- Ag diffusion along the Σ11 (113)[1-10] symmetric tilt grain boundary in fcc Rh: RPBE (remark: the same calculation in r2SCAN missed its lab check) diffusion activation energy along [1-10], including any defect formation 2.32 eV, diffusion activation energy along [33-2], including any defect formation 3.01 eV, minimum activation energy over directions, referenced to bulk diffusion -0.88 eV, activation energy in the easiest direction minus the bulk value, plus the segregation energy -1.22 eV
- C diffusion along the (21-31) twin boundary in hcp Ru: RPBE (remark: the same calculation in r2SCAN missed its lab check) diffusion activation energy along [-12-1-3], including any defect formation 0.38 eV, activation energy including any defect formation (in the plane, perpendicular to [-12-1-3]) 1.20 eV, minimum activation energy over directions, referenced to bulk diffusion -1.01 eV, activation energy in the easiest direction minus the bulk value, plus the segregation energy -2.27 eV